Calculated properties

| Compound | System | Theory | Substitution energy [eV] |
|---|---|---|---|
| β-As2Te3 | Bi_As, 1 in 14 | HSE06+D3(BJ) | -0.4 |